First-principles data

An N atom (bonded to 1 H at 1.01 Å and 2 Si at 1.71 to 1.75 Å; 5.1 Å from the defect's centre; 2.9 Å into the amorphous Si3N4 from the interface) at an N vacancy (charge 0; spin moment 1 μB; 5.8 Å into the amorphous Si3N4 from the interface) in a stack of SiO2 on Si3N4 was studied in r2SCAN ΔSCF on HSE06 geometries (remark: atoms' shifts narrowly missed their lab check; one small model of the interface; the mean of any spin-split line; atoms move off their sites), where its core-level N 1s binding-energy shift (relative to the mean line inside the amorphous Si3N4 without the defect) equals 0.52 eV.
C(Si) in β-trisilicon tetranitride [P6₃/m] (charge 0, atom: N with 1 C at 1.52 Å and 2 Si at 1.76 to 1.77 Å, 1.5 Å from the defect) was studied in HSE06 ΔSCF on r2SCAN geometries (remark: such values missed their lab check), where its core-level N 1s binding-energy shift (relative to the same site in the perfect crystal) equals 0.57 eV and its core-level N 1s binding-energy shift (relative to the mean over N's sites in the perfect crystal) equals 0.26 eV.